DFT results

the gas-phase dissociation CHF3 → CHF2 + F | r2SCAN-D4//ωB97X-D3(BJ) (remark: not checked against measurements) | bond dissociation energy at 0 K: 5.28 eV
surface decomposition of CH3N(CH3)CHCH(CH3)O* to CH3N(CH2)CHCH(CH3)O* + H* on the Si termination of NiSi2(111) | rev-vdW-DF2 (remark: this method missed its lab check; no saddle was found on the path) | energy of the proposed path's top above the adsorbed reactant: 0.82 eV